First-principles data

interstitial carbon near the interfaces of SiO₂ on the polar basal faces of 4H-SiC, 0.9 Å inside the a-SiO₂ layer, measured from interface 2 with the C-face (0001̄) of 4H-SiC, charge +1: bonded to 2 O + 1 Si, charge -2: bonded to 2 O + 2 Si by TASK (remark: one site in one model; one charge is only metastable; includes a wider rearrangement of the stack; the defect moves or rebonds away from this site; its depth differs with its charge; the same calculation in HSE06 missed its lab check) => transition level above valence band of 4H-SiC (0/-1) 3.01 eV